SOGGA11 predicts that Al₂N₅Sc₂Y (I4/mmm) (remark: doubtful: the gap is so narrow that the bands may be inverted) has an effective mass of electrons of 0.27 m_0.

TASK gives F₂OSe₂Sr₂Zn₂ (I4/mmm) an effective mass of electrons of 0.37 m_0.

TASK predicts that As₄BeCdSi₂ (I-4) (remark: doubtful) has an effective mass of electrons of 0.34 m_0.

r²SCAN predicts that BaO₆PbW (P312) has an effective mass of electrons of 0.48 m_0.

MGGAC gives ordered Sc₀.₅In₀.₅N (P2/m) an effective mass of electrons of 0.56 m_0.

PBEsol+U gives BeMgTe₄Zn₂ (P3m1) an effective mass of electrons of 0.14 m_0.

r²SCAN predicts that AgLi₃O₆Si₂ (P2₁) has an effective mass of electrons of 0.56 m_0.

mTASK predicts that ordered Sr₀.₅Ca₀.₅O (I4₁/amd) has an effective mass of electrons of 0.57 m_0.

r²SCAN+D3(BJ) predicts that N₂Sn₂Sr (R-3m) has an effective mass of electrons of 0.45 m_0.

DFT-LDA gives Cs₂H₆IrK (Fm-3m) (remark: doubtful) an effective mass of electrons of 0.85 m_0.

r²SCAN+D3(BJ)-ATM predicts that InNa₃O₈P₂ (C2/m) has an effective mass of electrons of 0.52 m_0.

GGA-PBEsol gives Ca2LaNbO6 (I4/m) an effective mass of electrons of 0.93 m_0.